Calculated properties

vacancy-compensated Mg-doped Pca2₁ Hf0.75Zr0.25O2, Mg on 6.25% of cation sites and vacancies on 3.12% of O sites, stress-free, one quasi-random Hf23Zr7Mg2O62 cell, single domain, axis 1 the long one and 3 along the polarization as counted from fluorite by DFT-r2SCAN (remark: not checked against measurements) → piezoelectric coefficient e33 -0.75 C/m2, piezoelectric coefficient e31 -1.04 C/m2, piezoelectric coefficient e32 -1.09 C/m2, piezoelectric coefficient e15 -0.07 C/m2, piezoelectric coefficient e24 0.63 C/m2
Sn(N(CH3)2)3(SiH3) + HN(CH3)2 product channel of the gas-phase Sn(N(CH3)2)4 + SiH4 reaction by ωB97M-V//ωB97X-D3(BJ) (remark: not checked against measurements) → 298 K reaction enthalpy -16.3 kJ mol⁻¹, Gibbs free energy of reaction at 100 °C and 1 bar -34.5 kJ mol⁻¹, Gibbs free energy of reaction at 200 °C and 1 bar -39.4 kJ mol⁻¹, Gibbs free energy of reaction at 300 °C and 1 bar -44.3 kJ mol⁻¹, Gibbs free energy of reaction at 400 °C and 1 bar -49.2 kJ mol⁻¹
aqueous [CeF5(OH)]²⁻, octahedral, singlet by ωB97M-V/SMD//B3LYP-D4 with no outer waters → ε_HOMO -10.503 eV, LUMO level (possibly a diffuse orbital) -0.192 eV, continuum solvation free energy ΔG_solv -812.2 kJ mol⁻¹, dipole moment about the center of mass 2.57 D
ZnSe:As (F-43m, N_As = 6.9×10²⁰ cm⁻³, 3.12% of Se sites), periodic array of neutral dopants, at the undoped r2SCAN lattice, no spin-orbit coupling by LAK on r2SCAN geometries (remark: the same calculation in HSE06 missed its lab check; the mass is rough, as the band is strongly mixed) → hole conductivity effective mass 0.755 mₑ, unscreened plasma frequency 1.12 eV
Si(100)(2×1) with two F atoms per dimer (one on each Si), etch step (*Si)2SnF2 → the surface without it + SnF2(g) (SnF2 leaving; once the site has reacted with 1 F2; Sn in place of the reacting Si atom), 1.18 nm² cell by r2SCAN+rVV10 (remark: not checked against measurements; the product is barely a minimum) → reaction energy, products adsorbed (before desorption) 1.34 eV
bare α-Al2O3(0001), ordered monolayer of the carboxylic acid C12H25NO2 (R-COOH → RCOO* + H*, R = 11-aminoundecyl, H* on a surface anion), 3.41 molecules per nm², 2 per cell by optB88-vdW on rev-vdW-DF2 geometries (remark: this kind of calculation missed its lab check; such changes were mostly too negative) → change in work function after coating, taken as the vacuum-level step with band bending neglected -1.40 eV
amorphous SiO2 with 4.1 OH per nm², C atom (in a molecule with no bond to the surface; bonded to 3 H and C) of intact adsorbed HNEtMe, coverage 0.69 per nm² by r2SCAN on r2SCAN+rVV10 geometries (remark: one small patch, and a learned potential made the glass; the surface is metastable, as it has a lower form; at best metastable, as a reacted form is lower) → net Bader charge of the carbon atom in the ground state -0.03 e, q_Bader(C) with the core hole (hole charge included) -1.13 e, increase in the adsorbate's Bader electron population with the core hole (an overestimate of the charge transfer) 0.07
gaseous Mo(acac)2, name: bis(acetylacetonato)molybdenum by binary-encounter-Bethe (BEB) theory on G0W0 levels//ωB97X-D3(BJ) (remark: not checked against measurements) → total electron impact ionisation cross-section at 50 eV 36.8 Å², total electron impact ionisation cross-section at 70 eV 39.1 Å², total electron impact ionisation cross-section at 100 eV 38.4 Å², total electron impact ionisation cross-section at 200 eV 31.0 Å², total electron impact ionisation cross-section at 500 eV 18.4 Å², total electron impact ionisation cross-section at 1000 eV 11.2 Å²